Computed values

At the HSE06 on r²SCAN geometries level, an O atom (bonded to 1 Ga and 2 Zn; 3.59 Å from the defect) at interstitial H (charge +1; as a hydroxyl; nearest metals Zn at 2.4 Å, In at 2.5 Å, Zn at 2.8 Å, Zn at 2.9 Å and Ga at 3.2 Å) in low-density non-crystalline InGaZnO₄ (mass density 4.75 g/cm³) (remark: such values missed their lab check; a learned potential made the glass; includes a lasting rearrangement of the glass) shows a ¹⁷O quadrupolar coupling constant C_Q of 5.40 MHz.